compound	space group	system	method	remark	formation energy [eV]
AgNiCa2C	P4/mmm	v_Ca×, supercell size: 30 atoms, reference: pure elements	HSE06	doubtful: it includes the strain energy of another functional's geometry	2.5
Zr3SSe4Te	P3m1	neutral Se-on-Te antisite, 36-atom cell, from the pure elements	PET-MAD-S 1.6 (machine-learned potential)	doubtful: it includes the strain energy of another functional's geometry	-0.8
Zn2PtY3	P-3m1	H_i×, supercell size: 36 atoms, reference: pure elements	SevenNet-0 (machine-learned potential)	-	-0.4
TaPtSe2Te2	P-3m1	neutral Se-on-Pt antisite, 24-atom cell, from the pure elements	r2SCAN+rVV10	-	1.9
SnSi2	P2/m	v_Si× (site 1 of 4), Sn-rich limit, 24-atom supercell	r2SCAN	-	1.8
In2Mg5Sr	Immm	In_Mg× (9-fold site), supercell size: 24 atoms, reference: pure elements	r2SCAN	-	-0.3
Sc6Ir5Pt	Cmmm	neutral Sc-on-Ir antisite (site 3 of 3), 36-atom cell, from the pure elements	vdW-DF2	doubtful: it includes the strain energy of another functional's geometry	3.1
AlPtTcTi	F-43m	v_Pt×, supercell size: 32 atoms, reference: pure elements	MACE-MPA-0 (machine-learned potential)	-	3.4
Al2In2N3P	Pm	P_i×, supercell size: 32 atoms, reference: pure elements	HSE06	doubtful: it includes the strain energy of another functional's geometry	2.8
Sr2MgPd4Sb3	P-4m2	neutral Sb vacancy (5-fold site), 30-atom cell, from the pure elements	OFR2	doubtful: it includes the strain energy of another functional's geometry	2.9
SnGe	P-4m2	neutral Ge vacancy (next to 4 Sn), 32-atom cell, Ge-rich	SevenNet-0 (machine-learned potential)	-	0.4
In2SiS3	P-1	neutral S-on-In antisite (1-fold site), 36-atom cell, from the pure elements	optB86b-vdW	doubtful: it includes the strain energy of another functional's geometry	1.4
TiZr2Pb3O9	Amm2	v_Pb× (site 2 of 2), supercell size: 30 atoms, reference: pure elements	HSE06	doubtful: it includes the strain energy of another functional's geometry	5.4
Sn2Si5Ge7	P1	Ge_Si× (site 1 of 5), supercell size: 28 atoms, reference: pure elements	PBEsol	-	0.0
ordered Hf0.5Ti0.5V4Si3	C2	Va_Si× (10-fold site), supercell size: 32 atoms, reference: pure elements	PET-MAD-S 1.6 (machine-learned potential)	-	3.2
Ti2Hf3C2N3	Imm2	v_Ti× (next to 4 C and 2 N), supercell size: 50 atoms, reference: pure elements	HSE06	doubtful: it includes the strain energy of another functional's geometry	5.0
Au4RhY5	P4/mmm	Y_Au× (8-fold site), supercell size: 40 atoms, reference: pure elements	HSE06	doubtful: it includes the strain energy of another functional's geometry	3.1
ordered HfTa1.5Nb0.5C3	P-1	Ta_Hf×, supercell size: 24 atoms, reference: pure elements	PET-MAD-S 1.6 (machine-learned potential)	-	0.9
ZrY4N5	I4/m	v_Y×, supercell size: 30 atoms, reference: pure elements	optB88-vdW	doubtful: it includes the strain energy of another functional's geometry	5.1
VS2N3Br2	P-1	Va_N× (site 1 of 3), supercell size: 32 atoms, reference: pure elements	HSE06+D3(BJ)	doubtful: it includes the strain energy of another functional's geometry	-0.6
Ir3MnLa2	R-3m	v_Mn×, supercell size: 24 atoms, reference: pure elements	MACE-MPA-0 (machine-learned potential)	-	1.6
Ta2Hf2C3N	Pmmm	v_C× (next to 4 Hf and 2 Ta), supercell size: 32 atoms, reference: pure elements	r2SCAN+SOC	doubtful: it includes the strain energy of another functional's geometry	1.8
PdBaTe	P63/mmc	v_Ba×, supercell size: 24 atoms, reference: pure elements	PET-OMat-S (machine-learned potential)	-	3.4
Co3Fe2	I4/mmm	Co_Fe×, Fe-rich limit, 25-atom supercell	SevenNet-0 (machine-learned potential)	doubtful: it relaxed to a cell whose proportions differ from the given one's by over 8%	0.5
ordered WSnS3.5Se0.5	Cm	v_S× (site 2 of 5), supercell size: 36 atoms, reference: pure elements	HSE06	doubtful: it includes the strain energy of another functional's geometry	0.9
ordered ScSe0.25S0.75	Cmmm	v_Se×, supercell size: 32 atoms, reference: pure elements	PBEsol	-	3.4
Pt2YMg	Fm-3m	v_Y×, supercell size: 32 atoms, reference: pure elements	r2SCAN	-	3.6
In4Ga3AlSb8	Cm	neutral In-on-Ga antisite (site 3 of 3), 32-atom cell, from the pure elements	r2SCAN+rVV10	doubtful: it includes the strain energy of another functional's geometry	-0.1
Pt7Mn	I4/mmm	O_i×, Mn-rich limit, 32-atom supercell	PBEsol	-	1.1
VNb2O6	P42/mnm	Va_Nb×, supercell size: 36 atoms, reference: pure elements	HSE06	not the ground state; doubtful: it includes the strain energy of another functional's geometry	4.6
Al4CuCo2Ru	R-3m	v_Cu×, supercell size: 32 atoms, reference: pure elements	r2SCAN	-	0.4
SrPtGa6	P4/mmm	neutral Pt-on-Ga antisite (5-fold site), 32-atom cell, from the pure elements	PBEsol	-	-1.1